{"compound": "amorphous phase of In-Ga-Zn-O with 3:1:2 cation stoichiometry", "system": "In atom (bonded to 6 O at 2.03 to 2.52 Å), defect-free, quenched sample 3", "method": "r2SCAN", "remark": "such values missed their lab check, which had only other elements; a learned potential made the glass", "quadrupole coupling C_Q of ¹¹⁵In [MHz]": -220, "field-gradient asymmetry η": 0.50}
{"compound": "amorphous phase of In-Ga-Zn-O with 10:1:1 cation stoichiometry", "system": "In atom (bonded to 4 O; to 5 O without the defect; 3.04 Å from the defect) at an O vacancy (charge 0; the missing O was bonded to 4 In; nearest metals In at 2.0 Å, In at 2.0 Å, In at 2.5 Å, In at 3.0 Å and Zn at 3.4 Å)", "method": "HSE06 on r²SCAN geometries", "remark": "such values missed their lab check, which had only other elements; a learned potential made the glass; it may ionize in a larger cell", "quadrupole coupling C_Q of ¹¹⁵In [MHz]": -344}
{"compound": "amorphous phase of In-Ga-Zn-O with 4:1:1 cation stoichiometry", "system": "In atom (with a share of the trapped electrons; neighbours O at 2.25, 2.25, 2.30 and 2.39 Å; nearest metal In at 3.01 Å; 3.86 Å from the defect) at interstitial H (charge -1; as a hydroxyl; nearest metals Ga at 2.5 Å, Zn at 2.7 Å, In at 2.7 Å, Zn at 3.1 Å and In at 3.2 Å)", "method": "HSE06 on r²SCAN geometries", "remark": "such values missed their lab check, which had only other elements; a learned potential made the glass; it may ionize in a larger cell; metals trap two of the electrons, and in HSE06 such forms are almost never as stable as charge +1", "quadrupole coupling C_Q of ¹¹⁵In [MHz]": 185, "field-gradient asymmetry η": 0.82}
{"compound": "amorphous In-Ga-O with In:Ga = 3:1", "system": "In atom (bonded to 6 O; 3.95 Å from the defect) at an O vacancy (charge +2; the missing O was bonded to 3 In; nearest metals In at 2.3 Å, In at 2.4 Å, In at 2.5 Å, In at 2.8 Å and Ga at 3.7 Å)", "method": "HSE06 on r²SCAN geometries", "remark": "such values missed their lab check, which had only other elements; a learned potential made the glass; the sign means little, as η is near 1", "quadrupole coupling C_Q of ¹¹⁵In [MHz]": -109}
{"compound": "InGaZnO4 in the amorphous phase", "system": "In atom (bonded to 5 O; 3.28 Å from the defect) at interstitial H (charge -1; as a hydroxyl; nearest metals Ga at 2.5 Å, In at 2.6 Å, Zn at 2.8 Å, Zn at 2.9 Å and In at 3.1 Å)", "method": "LAK on r²SCAN geometries", "remark": "such values missed their lab check, which had only other elements; a learned potential made the glass; it may ionize in a larger cell; metals trap two of the electrons, and in HSE06 such forms are almost never as stable as charge +1; the sign means little, as η is near 1", "quadrupole coupling C_Q of ¹¹⁵In [MHz]": -163}
{"compound": "amorphous phase of In-Ga-Zn-O with 1:2:1 cation stoichiometry", "system": "In atom (bonded to 6 O; 3.61 Å from the defect) at an O vacancy holding two H (charge +2; as one H on metal and a hydroxyl; the missing O was bonded to 1 Ga and 3 Zn; nearest metals Zn at 1.8 Å, Zn at 1.9 Å, Zn at 2.1 Å, Ga at 2.4 Å and In at 3.4 Å)", "method": "HSE06 on r²SCAN geometries", "remark": "such values missed their lab check, which had only other elements; a learned potential made the glass", "quadrupole coupling C_Q of ¹¹⁵In [MHz]": -216}
{"compound": "amorphous In-Ga-O with In:Ga = 2:1", "system": "In atom (bonded to 5 O; 3.20 Å from the defect) at interstitial H (charge +1; as a hydroxyl; nearest metals In at 2.6 Å, In at 2.6 Å, In at 2.9 Å, In at 3.2 Å and Ga at 3.4 Å)", "method": "r2SCAN", "remark": "such values missed their lab check, which had only other elements; a learned potential made the glass", "quadrupole coupling C_Q of ¹¹⁵In [MHz]": 270, "field-gradient asymmetry η": 0.56}
{"compound": "amorphous In-Zn oxide (In:Zn = 1:3)", "system": "In atom (bonded to 5 O at 2.13 to 2.22 Å), defect-free, quenched sample 1", "method": "HSE06 on r²SCAN geometries", "remark": "such values missed their lab check, which had only other elements; a learned potential made the glass", "quadrupole coupling C_Q of ¹¹⁵In [MHz]": 220}
{"compound": "In2O3 in the amorphous phase", "system": "In atom (bonded to 5 O at 2.05 to 2.24 Å), defect-free, quenched sample 1", "method": "r2SCAN", "remark": "such values missed their lab check, which had only other elements; a learned potential made the glass", "quadrupole coupling C_Q of ¹¹⁵In [MHz]": -277, "field-gradient asymmetry η": 0.56}
{"compound": "amorphous phase of In-Ga-Zn-O with 5:1:3 cation stoichiometry", "system": "In atom (bonded to 6 O at 2.09 to 2.23 Å), defect-free, quenched sample 3", "method": "r²SCAN with semicore states", "remark": "such values missed their lab check, which had only other elements; a learned potential made the glass", "quadrupole coupling C_Q of ¹¹⁵In [MHz]": 160}
{"compound": "amorphous In-Ga-Zn oxide (In:Ga:Zn = 2:3:1)", "system": "In atom (bonded to 5 O and 1 H; to 6 O without the defect; 1.89 Å from the defect) at an O vacancy holding one H (charge +1; as H on metal; the missing O was bonded to 2 In and 1 Ga; nearest metals Ga at 1.7 Å, In at 2.1 Å, In at 3.3 Å, In at 3.5 Å and Ga at 3.6 Å)", "method": "LAK on r²SCAN geometries", "remark": "such values missed their lab check, which had only other elements; a learned potential made the glass", "quadrupole coupling C_Q of ¹¹⁵In [MHz]": -186}
{"compound": "amorphous phase of In-Ga-Zn-O with 5:1:6 cation stoichiometry", "system": "In atom (bonded to 6 O at 2.08 to 2.44 Å), defect-free, quenched sample 1", "method": "r2SCAN", "remark": "such values missed their lab check, which had only other elements; a learned potential made the glass", "quadrupole coupling C_Q of ¹¹⁵In [MHz]": -204, "field-gradient asymmetry η": 0.33}
{"compound": "amorphous In-Zn oxide (In:Zn = 2:1)", "system": "In atom (bonded to 4 O; 3.08 Å from the defect) at an O vacancy holding two H (charge 0; as two H on metals; the missing O was bonded to 4 In; nearest metals In at 2.1 Å, In at 2.2 Å, In at 2.7 Å, In at 3.0 Å and In at 3.5 Å)", "method": "HSE06 on r²SCAN geometries", "remark": "such values missed their lab check, which had only other elements; a learned potential made the glass; the structure isn't a minimum in HSE06", "quadrupole coupling C_Q of ¹¹⁵In [MHz]": -245}
{"compound": "amorphous phase of In-Ga-Zn-O with 3:1:1 cation stoichiometry", "system": "In atom (bonded to 5 O; 3.15 Å from the defect) at interstitial H (charge +1; as a hydroxyl; nearest metals In at 2.6 Å, In at 2.6 Å, In at 2.8 Å, In at 2.9 Å and In at 3.1 Å)", "method": "LAK on r²SCAN geometries", "remark": "such values missed their lab check, which had only other elements; a learned potential made the glass", "quadrupole coupling C_Q of ¹¹⁵In [MHz]": -310}
{"compound": "amorphous phase of In-Ga-Zn-O with 1:1:4 cation stoichiometry", "system": "In atom (bonded to 6 O at 2.18 to 2.38 Å), defect-free, quenched sample 2", "method": "r2SCAN", "remark": "such values missed their lab check, which had only other elements; a learned potential made the glass", "quadrupole coupling C_Q of ¹¹⁵In [MHz]": 235, "field-gradient asymmetry η": 0.25}
{"compound": "amorphous In-Ga-O with In:Ga = 1:1", "system": "In atom (neighbours O at 2.08, 2.14, 2.26, 2.33 and 2.41 Å; H at 1.78 Å; nearest metal Ga at 2.92 Å; 1.78 Å from the defect) at interstitial H (charge -1; as H on metal; nearest metals In at 1.8 Å, Ga at 2.1 Å, In at 2.3 Å, Ga at 3.3 Å and In at 3.4 Å)", "method": "r2SCAN", "remark": "such values missed their lab check, which had only other elements; a learned potential made the glass; usually not the lowest form at this charge", "quadrupole coupling C_Q of ¹¹⁵In [MHz]": 331, "field-gradient asymmetry η": 0.53}